Computed values

Hf$_{3}$GeO$_{8}$ (No. 121); r²SCAN; bulk elastic modulus: 229 GPa
V$_{4}$NiZnB$_{4}$ (No. 25); r²SCAN; bulk elastic modulus: 240 GPa
ZrPtSi (No. 62); r²SCAN; bulk elastic modulus: 197 GPa
YReIr (No. 74), nonmagnetic calculation; r²SCAN; bulk elastic modulus: 211 GPa
AuInTe$_{2}$ (No. 72); r²SCAN+rVV10; bulk elastic modulus: 23 GPa
Li$_{4}$OsO$_{5}$ (No. 87); r²SCAN; bulk elastic modulus: 91 GPa
U$_{2}$ReIr (No. 25); r²SCAN; bulk elastic modulus: 155 GPa
GdScSb (No. 129); r²SCAN+rVV10; bulk elastic modulus: 73 GPa
Cs2PbF6 (Fm-3m); r²SCAN; bulk elastic modulus: 14 GPa
Cr$_{3}$O$_{2}$(BO$_{3}$)$_{2}$ (No. 2); PBE; bulk elastic modulus: 172 GPa
Pd$_{3}$AuS$_{4}$ (No. 84); r²SCAN; bulk elastic modulus: 116 GPa
cubic perovskite TlMnCl$_{3}$ (No. 221); r²SCAN; bulk elastic modulus: 39 GPa